Compound; Symmetry; Case; Method; Remark; Result
NbZr2SiC4; P3m1; -; WC; -; D(E) averaged from about 0.2 eV below to about 0.2 eV above E_F 0.398 states/eV per atom
CsO2F2; C2/m; -; HSE06; doubtful: it relaxed to a cell whose proportions differ from the given one's by over 8%; D(E) averaged from about 0.2 eV below to about 0.2 eV above E_F 0.773 states/eV per atom
Ag4CuAl5; P4/mmm; -; PBEsol; -; D(E) averaged from about 0.2 eV below to about 0.2 eV above E_F 0.367 states/eV per atom
Ta3HfW2; P4/mmm; -; HSE06; -; "D(E) averaged from about 0.2 eV below to about 0.2 eV above E_F 0.827 states/eV per atom; shear modulus (VRH average) 58.97 GPa; VRH Young's modulus 161.1 GPa; C11 328.5 GPa; C12 139.6 GPa; C13 146.3 GPa"
SrZn2GaSi; I4mm; -; HSE12s; -; D(E) averaged from about 0.2 eV below to about 0.2 eV above E_F 0.204 states/eV per atom
Hf3Se4Te2; P-3m1; -; rVV10; -; "D(E) averaged from about 0.2 eV below to about 0.2 eV above E_F 0.203 states/eV per atom; shear modulus (VRH average) 20.49 GPa; VRH Young's modulus 50.76 GPa; C11 91.56 GPa; C12 19.04 GPa; C13 12.75 GPa"
L12 HfPt3; -; -; WC; -; D(E) averaged from about 0.2 eV below to about 0.2 eV above E_F 0.064 states/eV per atom
half-Heusler MnCoTe; -; -; TM; -; "D(E) averaged from about 0.2 eV below to about 0.2 eV above E_F 0.395 states/eV per atom; average Fermi velocity 4.926 10⁵ m/s; spin polarization around the Fermi energy 100 %; maximum site-projected spin moment 3.504 μ_B"
YNi4Ge; Cmmm; -; rSCAN; -; D(E) averaged from about 0.2 eV below to about 0.2 eV above E_F 0.625 states/eV per atom
Ti5Ir; Cmmm; -; HSE06; -; D(E) averaged from about 0.2 eV below to about 0.2 eV above E_F 0.934 states/eV per atom
NbWSSe3; P3m1; -; rVV10; -; "D(E) averaged from about 0.2 eV below to about 0.2 eV above E_F 0.491 states/eV per atom; shear modulus (VRH average) 27.21 GPa; VRH Young's modulus 69.29 GPa; C11 159.4 GPa; C12 47.23 GPa; C13 13.18 GPa"
ZrV2Mo3; Cmmm; -; vdW-DF2; -; D(E) averaged from about 0.2 eV below to about 0.2 eV above E_F 0.986 states/eV per atom
PdCu5; P-62m; on the lattice of PdZn5; LDA; -; D(E) averaged from about 0.2 eV below to about 0.2 eV above E_F 0.370 states/eV per atom
Zr4WCr; P4/mmm; on the lattice of Ta4WCr; PBEsol; -; "D(E) averaged from about 0.2 eV below to about 0.2 eV above E_F 1.305 states/eV per atom; spin polarization around the Fermi energy -3.50 %; maximum site-projected spin moment 0.572 μ_B"
MgSn5; P-62m; +2.25% uniaxial strain along [0001]; r2SCAN; -; "D(E) averaged from about 0.2 eV below to about 0.2 eV above E_F 0.482 states/eV per atom; longitudinal stress in uniaxial tension (+) or compression (−) 1.420 GPa"
PtInF6; C2/m; -; HSE06; doubtful: the average over energy may be far from the value at the Fermi level itself, and can even change the other way; D(E) averaged from about 0.2 eV below to about 0.2 eV above E_F 0.532 states/eV per atom